Calculated properties

1. RbGaN4H8 in P4/n: r²SCAN+rVV10 electrons per atom (filled shells, Rb 4p) 6.0, band centre from the valence band top (filled shells, Rb 4p) -9.95 eV, electrons per atom (filled shells, Ga 4s) 0.8, band centre from the valence band top (filled shells, Ga 4s) -7.38 eV, electrons per atom (filled shells, Ga 4p) 1.1, band centre from the valence band top (filled shells, Ga 4p) -3.01 eV
2. Zr3Ru4In in R-3m: r2SCAN electrons per atom (filled shells, In 5p) 2.2, band centre from the Fermi level (filled shells, In 5p) -3.13 eV
3. Zr6IrIn in R-3: r2SCAN electrons per atom (filled shells, Zr 4d) 3.1, band centre from the Fermi level (filled shells, Zr 4d) -1.62 eV, electrons per atom (filled shells, Ir 5d) 7.9, band centre from the Fermi level (filled shells, Ir 5d) -3.20 eV, electrons per atom (filled shells, In 5s) 1.1, band centre from the Fermi level (filled shells, In 5s) -6.25 eV
4. RhCo2Sc4 in R-3m: r2SCAN electrons per atom (filled shells, Sc 3d) 1.9, band centre from the Fermi level (filled shells, Sc 3d) -1.60 eV, electrons per atom (filled shells, Co 3d) 8.0, band centre from the Fermi level (filled shells, Co 3d) -1.44 eV, electrons per atom (filled shells, Rh 4d) 8.4, band centre from the Fermi level (filled shells, Rh 4d) -2.74 eV
5. Nb2P4O15 in P-1: r2SCAN electrons per atom (filled shells, Nb 4d) 2.6, band centre from the valence band top (filled shells, Nb 4d) -3.12 eV, electrons per atom (filled shells, P 3p) 1.1, band centre from the valence band top (filled shells, P 3p) -5.66 eV, electrons per atom (filled shells, O 2p) 4.9, band centre from the valence band top (filled shells, O 2p) -2.68 eV
6. CrAcSrO4 in I4mm: r²SCAN+U electrons per atom (filled shells, O 2p) 5.0, band centre from the valence band top (filled shells, O 2p) -2.85 eV
7. Ir4LaSi2 in P42/mnm: r2SCAN electrons per atom (filled shells, Si 3p) 2.8, band centre from the Fermi level (filled shells, Si 3p) -4.57 eV
8. Hf3N4 in R-3m: r2SCAN electrons per atom (filled shells, Hf 5d) 2.0, band centre from the valence band top (filled shells, Hf 5d) -4.11 eV, electrons per atom (filled shells, N 2p) 4.2, band centre from the valence band top (filled shells, N 2p) -3.44 eV
9. Ag6LaBa2 in P6/mmm: r2SCAN electrons per atom (filled shells, Ag 4d) 9.9, band centre from the Fermi level (filled shells, Ag 4d) -4.99 eV
10. Sc4RhGa3 in Pmm2: r2SCAN electrons per atom (filled shells, Ga 4p) 2.5, band centre from the Fermi level (filled shells, Ga 4p) -2.41 eV
11. Li3K2F5 in Amm2: r2SCAN electrons per atom (filled shells, K 3p) 6.0, band centre from the valence band top (filled shells, K 3p) -9.58 eV, electrons per atom (filled shells, F 2p) 5.8, band centre from the valence band top (filled shells, F 2p) -0.83 eV
12. NiCaLiF6 in P-31c: r²SCAN+U electrons per atom (filled shells, Ni 3d) 7.6, band centre from the valence band top (filled shells, Ni 3d) -4.11 eV, electrons per atom (filled shells, F 2p) 5.7, band centre from the valence band top (filled shells, F 2p) -1.62 eV